Simulation summary

Q: What does r2SCAN-D4//ωB97X-D3(BJ) give for the dissociation of an isolated BiH$_{3}$ molecule into BiH$_{2}$ and H⁻ upon capture of a free electron (remark: not checked against measurements)?
A: The reaction threshold energy from thermochemistry at 0 K is 1.75 eV.

Q: What does CCSD(T)//ωB97X-D3(BJ) give for the gas-phase dissociative electron attachment e⁻ + Rh(allyl)2 → Rh(allyl) + allyl⁻ (remark: not checked against measurements)?
A: The reaction threshold energy from thermochemistry at 0 K is 2.17 eV.